Computed values

amorphous InGaZnO4, nearest metal to an H on metal at an O vacancy holding one H (charge +1) by HSE06 on r2SCAN geometries (remark: such values missed their lab check, which had only other elements; a learned potential made the glass; some sites aren't minima in HSE06; some sites include a lasting rearrangement of the glass) → mean abs(C_Q) of ¹¹⁵In over 9 sites where the atom is In 268 MHz, ¹¹⁵In C_Q magnitude (min. of 9 In sites) 115 MHz, magnitude of the ¹¹⁵In NQCC C_Q, highest of 9 In-occupied sites 415 MHz, SD (1σ) of abs(C_Q) for ¹¹⁵In over 9 In sites 98 MHz, size of the quadrupole coupling C_Q of ¹¹⁵In (mean over the 4 sites where it's bonded to 4 O and 1 H) 310 MHz, size of the quadrupole coupling C_Q of ¹¹⁵In (mean over the 4 sites where it's bonded to 5 O and 1 H) 198 MHz